{"compound": "Cu3AsSe4", "space_group": "I-42m", "system": "Cl substituting for Se, 1 in 16", "method": "HSE", "substitutional energy [eV]": -0.3}
{"compound": "GaAl2Sb3", "space_group": "P2", "system": "In_Ga, site fraction 1/4", "method": "GGA-PBEsol", "substitutional energy [eV]": 0.1}
{"compound": "chalcopyrite CuGaS2", "space_group": "I-42d", "system": "Zn substituting for Ga, 1 in 8", "method": "HSE", "remark": "doubtful: it includes the strain energy of another functional's geometry", "substitutional energy [eV]": 1.0}
{"compound": "ilmenite-type MgTiO3", "system": "Lu_Mg, site fraction 1/8", "method": "HSE", "substitutional energy [eV]": -0.8}
{"compound": "CsCl-type RuSi", "space_group": "Pm-3m", "system": "Nb substituting for Si, 1 in 16", "method": "MS-B86bl", "remark": "doubtful: it includes the strain energy of another functional's geometry", "substitutional energy [eV]": 1.3}
{"compound": "chalcopyrite CuInS2", "space_group": "I-42d", "system": "Bi substituting for In, 1 in 8", "method": "r2SCAN+rVV10", "substitutional energy [eV]": 1.8}
{"compound": "Nb3B2", "space_group": "P4/mbm", "system": "Cd_Nb (12-fold site), site fraction 1/18", "method": "vdW-DF3-opt1", "substitutional energy [eV]": 2.0}
{"compound": "Ga4NAs2Sb", "space_group": "I-4", "system": "C substituting for N, 1 in 4", "method": "SevenNet-0+D3(BJ) (machine-learned potential)", "substitutional energy [eV]": 1.1}